{"compound": "wurtzite gallium nitride", "system": "defect pair of a sulfur atom occupying a nitrogen lattice site and a nitrogen-site vacancy, charge +1, spin 1/2, about C1 symmetry, nucleus: Ga with 3 N at 1.93 to 1.98 Å, 3.09 Å from the atom with the most spin", "method": "HSE06", "remark": "the isotropic part lacks core polarization", "isotropic ⁶⁹Ga hyperfine coupling a [MHz]": 730, "axial ⁶⁹Ga hyperfine coupling b (A∥ = a + 2b) [MHz]": 35.2}